(100)-oriented monoclinic BaPt₂GeBi surface (space group #11), thickness t = 14.3 Å / GGA-PBEsol / DOS within ~0.2 eV of EF: 0.523 states/eV per atom
Ni₄ZnO₅, (001) surface slab, slab thickness ca. 7 Å, Miller indices {110} in the underlying cubic lattice, Fe substitution at the outermost Ni positions / PBEsol+U / ionization potential: 4.62 eV
Al5P2Sb3 (space group R3m), (11-20) surface, 6.2 Å film / HSE03 / calculated minimum direct band gap: 0.518 eV
tetragonal BaPt₄B₄ (space group #87) / PET-OMat-S (machine-learned potential) / average volume per atom: 14.4 Å³ per atom
monoclinic Ta₂Cr₂MoFe (space group #12) / MS1 (remark: doubtful: it includes the strain energy of another functional's geometry) / mixing enthalpy with respect to R3̄m Ta₂Cr₃Fe and R3̄m Ta₂Mo₃Fe: 16.27 meV/atom
(110)-oriented tetragonal Co₄Pt₅Zn surface (space group #123), thickness t = 7.6 Å / r²SCAN / avg. NN distance rNN: 2.603 Å / vertical distance between the film's topmost and bottommost nuclei: 6.337 Å / shortest interatomic contact: 2.583 Å
monoclinic SrPb₂O₂Cl₂ (space group #12), 2D sheet, layer number N = 1 / r²SCAN (remark: doubtful: it includes the strain energy of another functional's geometry) / formation enthalpy: -1.89 eV/atom
tetragonal Zr₂Pd₉Zn (space group #123), Li atom occupying a Pd lattice site (LiPd) (site 4 of 4), 1 out of 36 / r²SCAN / DOS within ~0.4 eV of EF: 0.394 states/eV per atom
Sc3RhAl3Sn2, (10-10) film, about 12 Å thick (on the ordered crystal's own axes), with Zr for the outermost Sc / r²SCAN / electron work function: 3.80 eV
Ca2SiGeO6 (space group Fm-3m) / HSE06 / density ρ: 4.736 g/cm^3 / avg. NN distance rNN: 1.949 Å / cell parameter a: 7.295 Å / average distance from Si to its 6 nearest neighbors: 1.780 Å / average distance from Ge to its 6 nearest neighbors: 1.868 Å
orthorhombic KSr₂BiO₅ (space group #71) / GGA-PBEsol / average volume per atom: 16.8 Å³ per atom
Ba2Cu4AsSb3 (space group C222) / r²SCAN / DOS within ~0.4 eV of EF: 0.332 states/eV per atom